| formula | symmetry | system | theory | formation energy of the ionized donor at the CBM [eV] |
|---|---|---|---|---|
| Cd$_{5}$SeS$_{4}$ | #87 | Cl on the S site | derived from HSE06, and from a hydrogen-like model (on r2SCAN's band mass), and from the study of a defect (r2SCAN, against HSE06's band edges) | -0.50 |
| TiAg$_{2}$S$_{3}$ | #157 | Cl on the S site | derived from HSE06, and from the study of a defect (r2SCAN+rVV10, against HSE06's band edges, with one trapped carrier's self-interaction removed) | 0.70 |